| Compound | Symmetry | Case | Functional | Result |
|---|---|---|---|---|
| ZnNiP | P4/nmm | - | HSE | density of states within about 0.2 eV of the Fermi level 0.282 states/eV per atom; shear modulus (Hill average) 61.64 GPa; Young's modulus (Hill average) 161.0 GPa; elastic constant C11 210.3 GPa; elastic constant C12 80.60 GPa; elastic constant C13 99.40 GPa |
| AlIrRuTa | Pmmm | - | GGA-PBEsol | density of states within about 0.2 eV of the Fermi level 0.470 states/eV per atom; mean Fermi velocity 4.945 10⁵ m/s; shear modulus (Hill average) 103.5 GPa; Young's modulus (Hill average) 274.3 GPa; Poisson's ratio (Hill average) 0.324; longitudinal speed of sound in a polycrystal 5.294 km/s |
| TiHf3N3 | R3m | - | r²SCAN | density of states within about 0.2 eV of the Fermi level 0.643 states/eV per atom |
| TiPtHg | P4/nmm | +3.6% shear strain between [100] and [001] | rMS-RPBEl | density of states within about 0.2 eV of the Fermi level 0.774 states/eV per atom; energy relative to the unstrained cell 2.467 meV/atom; shear stress 1.468 GPa |
| SrLa2Hg3 | P4/mmm | - | r2SCAN+D3(BJ) | density of states within about 0.2 eV of the Fermi level 0.921 states/eV per atom |
| Nb3Ti2N5 | P-6m2 | - | LDA | density of states within about 0.2 eV of the Fermi level 0.514 states/eV per atom; largest spin moment on one atom 0.000 μB |
| Sn2SSe2Te | P3m1 | - | LAK | density of states within about 0.2 eV of the Fermi level 0.154 states/eV per atom |
| CrCoPd2 | P4/mmm | - | MS-PBEl | density of states within about 0.2 eV of the Fermi level 0.875 states/eV per atom; mean Fermi velocity 3.684 10⁵ m/s; spin polarisation near the Fermi level 21.51 %; largest spin moment on one atom 3.141 μB |
| AlAgTe2 | Pmn2_1 | (100) plane strained biaxially by +0.8% | rev-vdW-DF2 | density of states within about 0.2 eV of the Fermi level 0.033 states/eV per atom; energy relative to the unstrained cell 0.819 meV/atom; mean in-plane stress, positive in tension 0.521 GPa |
| Ru2O3 | C2/c | - | HSE | density of states within about 0.2 eV of the Fermi level 0.269 states/eV per atom |
| Cu3Se2 | R32 | - | N12 | density of states within about 0.2 eV of the Fermi level 0.759 states/eV per atom |
| VPdGeSi | Pmn21 | - | r2SCAN+D3(BJ)-ATM | density of states within about 0.2 eV of the Fermi level 0.703 states/eV per atom |